With DFT (r2SCAN), we obtain for B substituting for Ge in diamond-cubic Ge [Fd-3m] (1 in 32) a substitution energy of 0.91 eV. Calculations on Ga substituting for As in Pd5InAs [P4/mmm] (1 in 4) with PET-MAD-S 1.6 (machine-learned potential) yield a substitution energy of -0.17 eV.